formula, system, theory, remark, total-energy change from separated reactants to separated products [eV]
Ge-centred dangling bond with Si₂Ge back-bonds near the SiO2/Si0.5Ge0.5(001) interface with Si0.5Ge0.5 at its own relaxed lattice constant, "0.5 Å into the Si0.5Ge0.5 from interface 2, total charge 0, reaction: Ge• + H2 → Ge-H + H", LC-ωPBE, one path at one site in one model; the same calculation in HSE06 missed its lab check, 1.21
Si(110) with a SiO2 interlayer beneath HfO2, "Si dangling bond (backed by three Si, a centre of the Pb family) near the interface, 0.9 Å into the Si from interface 1, the upper (110) face of Si against SiO2, total charge 0, reaction: Si• + H2 → Si-H + H", r2SCAN, one path at one site in one model; the same calculation in HSE06 missed its lab check, 1.66
twofold-coordinated N with a dangling bond (bonded to two Si) near Si3N4/Al0.25Ga0.75N interfaces on polar Al0.25Ga0.75N faces, "5.5 Å into the amorphous Si3N4 from interface 1, the metal face, (0001), of Al0.25Ga0.75N against Si3N4, total charge 0, reaction: N• + H2 → N-H + H", RPBE, one path at one site in one model; not checked against measurements, 0.25
a Si dangling bond (backed by three Si) near the interface of HfO2 on Si(001), "0.7 Å into the Si from interface 2, the lower (001) face of Si against HfO2, total charge 0, reaction: Si• + H2 → Si-H + H", r2SCAN, one path at one site in one model; the same calculation in HSE06 missed its lab check, 1.23